monoclinic hafnia [P2$_1$/c], complex of a Ba dopant on a Hf site and interstitial Cu, charge 0, spin 1/2, about C1 symmetry, nucleus: Ba with 7 O at 2.35 to 2.62 Å, part of the defect, 3.13 Å from the atom with the most spin by HSE06 hybrid DFT → spin density integrated over the atom's Voronoi cell -0.001 electrons, atomic d spin population ρ$_d$ (PAW sphere) -0.001 electrons